At the r2SCAN level, N at a vacancy of Cu near Cu on Al's site in monoclinic AlCu (#12) (replacing one 4i Al atom whose nearest neighbor is Cu at 2.50 Å, cell with β = 125°) shows an off-site displacement of N relative to the nearest Cu site of the defect-free lattice of 1.41 angstrom.